Calculated properties

## CsCaLuF6 (F-43m)
r2SCAN+rVV10 results
mass per unit volume: 4.52 g/cm^3
E_hull (compound itself excluded from the hull): 82 meV/atom
cohesive energy (E_coh): 5.45 eV/atom

## MgTeSe (P213)
r2SCAN+rVV10 results
mass per unit volume: 5.00 g/cm^3
E_hull (compound itself excluded from the hull): 126 meV/atom
cohesive energy (E_coh): 3.20 eV/atom

## NbMoB4 (P6/mmm)
vdW-DF3-opt2 results
mass per unit volume: 7.16 g/cm^3
E_hull (compound itself excluded from the hull): 81 meV/atom
DOS at the Fermi level: 0.41 per eV per atom

## K2UO4 (Pbam)
DFT (r2SCAN) results
mass per unit volume: 5.20 g/cm^3
E_hull (compound itself excluded from the hull): 12 meV/atom
cohesive energy (E_coh): 5.49 eV/atom

## YRh3Zn2 (P6/mmm)
DFT (r2SCAN) results
mass per unit volume: 8.84 g/cm^3
E_hull (compound itself excluded from the hull): 74 meV/atom
cohesive energy (E_coh): 4.43 eV/atom
DOS at the Fermi level: 0.58 per eV per atom

## BaAgAuSb2 (P4/nmm)
DFT (r2SCAN) results
mass per unit volume: 8.39 g/cm^3
cohesive energy (E_coh): 3.28 eV/atom
DOS at the Fermi level: 0.379 per eV per atom

## AuCrSeS (R3m)
r2SCAN+rVV10 results
mass per unit volume: 7.31 g/cm^3
E_hull (compound itself excluded from the hull): 14 meV/atom
cohesive energy (E_coh): 3.96 eV/atom

## RbTaWO6 (Imma)
r2SCAN+rVV10 results
mass per unit volume: 6.58 g/cm^3
E_hull (compound itself excluded from the hull): 9 meV/atom
cohesive energy (E_coh): 6.57 eV/atom

## GeSbCl (Pnnm)
r2SCAN+D4 results
mass per unit volume: 4.41 g/cm^3

## BaNi2H6 (P6/mmm)
DFT (r2SCAN) results
mass per unit volume: 4.88 g/cm^3
E_hull (compound itself excluded from the hull): -27 meV/atom
cohesive energy (E_coh): 3.15 eV/atom
DOS at the Fermi level: 0.27 per eV per atom

## CsZnSb2 (P21/c)
DFT (r2SCAN) results
mass per unit volume: 4.71 g/cm^3
E_hull (compound itself excluded from the hull): 51 meV/atom
cohesive energy (E_coh): 2.16 eV/atom

## ScRh4Ir (C2/m)
DFT (PBEsol) results
mass per unit volume: 12.63 g/cm^3
DOS at the Fermi level: 0.88 per eV per atom